First-principles data

alpha-aluminum oxide in R$\bar{3}$c, Se-on-O substitution (SeO), total spin moment of 0 μB in the +2 charge state and 1 μB in the +1 charge state
functional: DFT-r2SCAN
remark: one charge is never the lowest (negative U); a lower electronic state was found; such energies were too low in their lab check
vertical luminescence energy for conduction-band electron capture, initial defect charge +2: 3.13 eV
E$_{opt}$ (vertical), hole photoionization to the valence band from charge +2: 4.02 eV